First-principles data

Calculations on an O atom (bonded to 4 In; 3.01 Å from the defect) (the higher in coupling of 2 such) at an O vacancy with one H 2.9 Å away (charge -1; as H on metal; the missing O was bonded to 3 In and 1 Zn; the metals nearest to the vacant site are In at 1.9 Å, In at 2.1 Å, Zn at 2.2 Å, In at 2.2 Å and In at 3.6 Å) in amorphous In-Ga-Zn oxide (In:Ga:Zn = 4:1:1) with LAK on r2SCAN geometries (remark: such values missed their lab check; a learned potential made the glass; it may ionize in a larger cell; metals trap two of the electrons, and in HSE06 such forms are almost never as stable as charge +1; the sign means little, as η is near 1) yield a NQCC C_Q for ¹⁷O of -1.78 MHz.
Calculations on an O atom (neighbours Ga at 1.82 Å (which has 4 O), Ga at 1.87 Å (4 O), In at 2.15 Å (5 O); 2.58 Å from the defect) at an O vacancy holding one H (charge +1; as H on metal; the missing O was bonded to 2 In and 2 Ga; nearest metals Ga at 1.9 Å, In at 2.1 Å, In at 2.3 Å, Ga at 2.5 Å and Ga at 3.7 Å) in amorphous In-Ga-O with In:Ga = 1:2 with r²SCAN (remark: not checked against measurements; a learned potential made the glass; the structure isn't a minimum in HSE06; without the cell's charged background, about 0.2 eV higher per unit of positive charge; with the core hole its sign may differ) yield an initial-state oxygen 1s core-electron binding energy minus its mean value in the film without defects of 0.80 eV and an initial-state chemical shift of the O 1s XPS binding energy from the same atom's defect-free value of 0.62 eV.
Calculations on NO adsorbed on Al/Cu-terminated η2-CuAl(001) (axes b < c < a) with optB88-vdW//rev-vdW-DF2 (remark: the same calculation in rev-vdW-DF2 missed its lab check) yield a binding energy to the surface (negative if bound) of -2.79 eV and a formation energy referenced to gas-phase NH3, H2O and H2 of 1.31 eV.
Calculations on the V_O–B_Si complex in zircon-type hafnium silicate (charge 0, spin 1/2, about Cs symmetry, nucleus: Si with 4 O at 1.62 to 1.64 Å, 2.95 Å from the atom with the most spin) with r2SCAN on HSE06 geometries (remark: the isotropic part lacks core polarization) yield a Fermi-contact hyperfine coupling a for silicon-29 of -34.8 MHz and a ²⁹Si anisotropic hyperfine parameter b (with A∥ = a + 2b) of -0.89 MHz.
With r2SCAN+rVV10, we obtain for a surface O atom (bonded to 2 Al, and to Co of the adsorbate; accepting an H bond from O; 0.1 Å below the adsorbate-free surface's top heavy atom) beside the adsorbed product of the step O-H* + CoCp(CO)2 → O-Co(CO)2* + CpH on hydroxylated α-Al2O3 (0001) facet with bridge-bonded OH at a surface concentration of 15.3/nm² (θ = 0.73 nm⁻²) (remark: the product may have lower forms) a shortest O-Al bond distance of 1.80 Å, a max. O-Al bond distance of 1.86 Å, an O–Co(ads) bond length of 1.84 Å and a hydrogen-bond distance to the H of the donor O–H group of 2.15 Å.
With LAK on r2SCAN geometries, we obtain for an O atom (bonded to 3 In at 2.06 to 2.20 Å) in amorphous In-Zn oxide (In:Zn = 5:1) (defect-free, quenched sample 3) (remark: such values missed their lab check; a learned potential made the glass) a NQCC C_Q for ¹⁷O of 3.64 MHz.
With GGA-PBEsol, we obtain for Pca2₁ HfO2 with 6.25% La on cation sites, compensated by vacancies on 1.56% of O sites (biaxially strained (+2%) (001) film, single Hf30La2O63 SQS, coherent polarization reversal, O-crossing path through Pbcm (cation planes traversed)) (remark: not checked against measurements) a switching barrier Eb of 160.4 meV per formula unit, a relative energy of the reversed state (initial state = 0, dopants not redistributed) of 6.6 meV per formula unit and a spontaneous polarization Ps (half the switched charge along c) of 69.4 μC/cm².
Calculations on an ordered monolayer of the sulfonic acid C10H5F17O3S (R-SO3H → RSO3* + ½ H2, R = 1H,1H,2H,2H-perfluorodecyl) on bare Ru(0001) substrate (2.27 × 10¹⁴ molecules/cm², 1 per cell) with rev-vdW-DF2 yield a number of gauche dihedrals in the tail chains of 0 per cell, an average number of bonds to the surface of 3 per molecule and an avg. bond length, adsorbate O to substrate Ru of 2.23 Å.